Computed values

r2SCAN+rVV10 run on (001)-oriented silicon (2×1 surface, bare apart from the active site), band of the bend of SiH bonded to three Si (2 modes per cell) at the reacting site before the step H* + Cl* → HCl(g) (at neighbouring atoms of two dimers in one row (Si-H and Ge-Cl)), computational cell 2.4 nm² in area (remark: not checked against measurements; this method's intensities are noisy on Si and Ge, and weak ones by twofold or more) finished: out-of-plane IR intensity per cell = 0.0 km/mol
rev-vdW-DF2 run on α-cristobalite SiO2(101) with 4.9 single silanols per nm², band of the O-H stretch of weakly hydrogen-bonded OH bonded to Si (2 modes per cell) at the reacting site after the step O-H* + Si(nPr)Cl3 → O-SiCl3* + C3H8, 1.6 nm² cell (remark: not checked against measurements; the product may have lower forms) finished: out-of-plane IR intensity per cell = 89 km/mol